{"compound": "surface-hydroxylated m-HfO2(-111) (2.3 OH_t and 2.3 OH_br per nm²)", "system": "Hf atom (bonded to 10 C and 2 Cl, and to O of the surface) of intact adsorbed HfCp2Cl2, adsorbate coverage of 0.76 per nm²", "method": "HSE06 ΔSCF on r²SCAN+rVV10 geometries", "remark": "its lab check passed, but had no case like this; its calibration, in a metal, may not carry over; less sure for a transition metal in a compound", "Hf 4f7/2 BE (vs. E_vac of the adsorbate-free surface, one-point calibration to experiment) [eV]": 21.56}